Compound, Space group, Method, Result
Mg3Pd2Ga7, R-3m, DFT (r2SCAN), interband imaginary permittivity ε″ at 0.5 eV 176; interband imaginary permittivity ε″ at 0.75 eV 94; interband imaginary permittivity ε″ at 1 eV 49; interband imaginary permittivity ε″ at 1.25 eV 32; interband imaginary permittivity ε″ at 1.5 eV 28; interband imaginary permittivity ε″ at 2 eV 24
Hf₂CuGe₂ (hafnium copper germanide), "C2/m, no. 12", DFT (r2SCAN), reflectance at a wavelength of 450 nm 46 %; reflectance at a wavelength of 550 nm 49 %; reflectance at a wavelength of 633 nm 48 %; reflectance at a wavelength of 650 nm 49 %